{"compound": "GaRu₂Zn", "space_group": "#139", "method": "AM05", "electronic density of states near the Fermi level (within about 0.4 eV) [states/eV per atom]": 0.941}
{"compound": "Ag₁₂W", "space_group": "#204", "method": "HSE06", "remark": "doubtful: it includes the strain energy of another functional's geometry", "formation energy [eV atom⁻¹]": 0.41}
{"compound": "Lu₄SbSe₃", "space_group": "#139", "method": "r²SCAN", "volume per atom [Å³/atom]": 23.6}
{"compound": "BC₅Cl₂MnO₅", "space_group": "#43", "system": "under 2 GPa pressure", "method": "r²SCAN0", "calculated direct gap Eg,dir [eV]": 6.016}